Computed values

1. am-InGaZnO4, O atom (bonded to 2 Ga and 1 Zn at 1.85 to 1.96 Å), melt-quench model no. 5, without defects: HSE06 on r2SCAN geometries (remark: such values missed their lab check; a learned potential made the glass) ¹⁷O NMR quadrupolar coupling parameter C_Q 6.09 MHz